Computed values

1. RbGa$_{3}$Te$_{4}$ (space group Pbam): r2SCAN+rVV10 elongation of the Wulff shape 1.84, flatness of the minimum-surface-energy crystal shape 1.04, relative area of the most exposed facet family in the Wulff construction 38 %, weighted surface energy γ̄ (Wulff shape) 0.30 J/m², nanoparticle formation energy (size 5 nm) -0.529 eV atom⁻¹, sphericity (Wulff construction) 0.88
2. Zr$_{2}$Ti$_{2}$C$_{3}$ (space group C2/m): r2SCAN elongation of the Wulff shape 1.01, flatness of the minimum-surface-energy crystal shape 1.07, relative area of the most exposed facet family in the Wulff construction 61 %, weighted surface energy γ̄ (Wulff shape) 1.97 J/m², nanoparticle formation energy (size 5 nm) -0.691 eV atom⁻¹, sphericity (Wulff construction) 0.84
3. Zr$_{6}$CO$_{2}$ (space group P$\bar{3}$1m): r2SCAN elongation of the Wulff shape 1.01, flatness of the minimum-surface-energy crystal shape 1, relative area of the most exposed facet family in the Wulff construction 29 %, weighted surface energy γ̄ (Wulff shape) 1.70 J/m², nanoparticle formation energy (size 5 nm) -1.299 eV atom⁻¹, sphericity (Wulff construction) 0.95
4. BaNi$_{3}$Co$_{2}$O$_{10}$ (space group Cmcm): r2SCAN+U+rVV10 elongation of the Wulff shape 1.03
5. Hf$_{8}$O$_{15}$F$_{2}$ (space group C2/c): r2SCAN elongation of the Wulff shape 1.08, flatness of the minimum-surface-energy crystal shape 1.69, relative area of the most exposed facet family in the Wulff construction 42 %, weighted surface energy γ̄ (Wulff shape) 1.08 J/m², nanoparticle formation energy (size 5 nm) -3.681 eV atom⁻¹, sphericity (Wulff construction) 0.85
6. NaIn$_{2}$Ga (space group Pnma): r2SCAN+rVV10 elongation of the Wulff shape 1.06, flatness of the minimum-surface-energy crystal shape 1.03, relative area of the most exposed facet family in the Wulff construction 28 %, weighted surface energy γ̄ (Wulff shape) 0.58 J/m², nanoparticle formation energy (size 5 nm) -0.057 eV atom⁻¹, sphericity (Wulff construction) 0.95
7. MgSeO$_{3}$·2H$_{2}$O (space group P2$_{1}$/c): r2SCAN elongation of the Wulff shape 1.43, flatness of the minimum-surface-energy crystal shape 1.25, relative area of the most exposed facet family in the Wulff construction 60 %, weighted surface energy γ̄ (Wulff shape) 0.35 J/m², nanoparticle formation energy (size 5 nm) -1.367 eV atom⁻¹, sphericity (Wulff construction) 0.83
8. NaLi2In3Rh4F24 (space group R-3): r2SCAN elongation of the Wulff shape 1, flatness of the minimum-surface-energy crystal shape 1.74, relative area of the most exposed facet family in the Wulff construction 42 %, weighted surface energy γ̄ (Wulff shape) 0.61 J/m², nanoparticle formation energy (size 5 nm) -2.319 eV atom⁻¹, sphericity (Wulff construction) 0.84
9. polar corundum gallium ferrite: r2SCAN+U elongation of the Wulff shape 1
10. Ca3PdAu2Sn3 (space group P-62m): r2SCAN+rVV10 elongation of the Wulff shape 1, flatness of the minimum-surface-energy crystal shape 1.03, weighted surface energy γ̄ (Wulff shape) 0.96 J/m², nanoparticle formation energy (size 5 nm) -0.631 eV atom⁻¹, sphericity (Wulff construction) 0.95, {0001} Wulff area fraction 1 %
11. Sc$_{5}$Mg$_{2}$Hf$_{2}$Ga$_{4}$B$_{16}$ (space group P$\bar{6}$m2): r2SCAN elongation of the Wulff shape 1, flatness of the minimum-surface-energy crystal shape 3.22, relative area of the most exposed facet family in the Wulff construction 62 %, weighted surface energy γ̄ (Wulff shape) 1.45 J/m²
12. Cs$_{2}$Zr$_{27}$Bi$_{18}$N$_{18}$ (space group P$\bar{6}$m2): r2SCAN (remark: with most of the surface rearranged) elongation of the Wulff shape 1, flatness of the minimum-surface-energy crystal shape 4.93, relative area of the most exposed facet family in the Wulff construction 73 %, weighted surface energy γ̄ (Wulff shape) 0.27 J/m², nanoparticle formation energy (size 5 nm) -1.093 eV atom⁻¹